DFT results

With r²SCAN ΔSCF on r²SCAN+rVV10 geometries, we obtain for a surface Hf atom (bonded to 5 O and H, and to C of the adsorbate; 0.8 Å below the adsorbate-free surface's top heavy atom) beside intact adsorbed AlEt3 on bare monoclinic HfO2(001) (coverage 0.95 per nm²) (remark: its lab check passed, but had no case like this; the surface is metastable, as it has a lower form; its calibration, in a metal, may not carry over; at best metastable, as a reacted form is lower; less sure for a transition metal in a compound) a Hf 4f7/2 core ionization energy (relative to the vacuum level of the surface with no adsorbate, calibrated using one experimental peak) of 22.18 eV.
Calculations on a Hf atom (in C6H17HfN2O; bonded to 2 N and O, and to 2 O of the surface) of the adsorbed product of the step O-Hf(NEtMe)3* + H2O → O-Hf(NEtMe)2(OH)* + HNEtMe (earlier: Hf(NEtMe)4 binds at O-H and loses NEtMe as HNEtMe) on non-crystalline Ta2O5 carrying 4.7 OH per nm² of surface (0.79 nm⁻² coverage) with HSE06 ΔSCF on r²SCAN+rVV10 geometries (remark: its lab check passed, but had no case like this; one small patch, and a learned potential made the glass; the surface is metastable, as it has a lower form; its calibration, in a metal, may not carry over; the product may have lower forms; less sure for a transition metal in a compound) yield a Hf 4f7/2 core ionization energy (relative to the vacuum level of the surface with no adsorbate, calibrated using one experimental peak) of 20.45 eV.
With PBEsol ΔSCF on r²SCAN+rVV10 geometries, we obtain for a Hf atom (in C6H17HfN2O; bonded to 2 N and O, and to 3 O of the surface) of the adsorbed product of the step O-Hf(NEtMe)3* + H2O → O-Hf(NEtMe)2(OH)* + HNEtMe (earlier: Hf(NEtMe)4 binds at O-H and loses NEtMe as HNEtMe) on hydroxylated monoclinic ZrO2(001), with 7.5 bridging OH per nm² (coverage 0.93 per nm²) (remark: its lab check passed, but had no case like this; its calibration, in a metal, may not carry over; the product may have lower forms; less sure for a transition metal in a compound) a Hf 4f7/2 core ionization energy (relative to the vacuum level of the surface with no adsorbate, calibrated using one experimental peak) of 20.32 eV.